Formula	Case	Theory	Tensile stress at 0% strain [GPa]	Tensile stress at 3% strain [GPa]	Tensile stress at 6% strain [GPa]	Tensile stress at 9% strain [GPa]	Tensile stress at 12% strain [GPa]	Tensile stress at 15% strain [GPa]
B in an interstitial site at the Σ5 (310)[001] symmetric tilt grain boundary of fcc Cu	one B atom per 0.20 nm² of boundary, pulled along its normal at 0 K with the lateral lattice held, 40-site bicrystal 3.6 Å across at its narrowest with boundaries 12 Å apart, strain counted from the clean bicrystal's length, tension positive	DFT-PBEsol	-2.7	3.2	8.3	12.5	15.3	17.8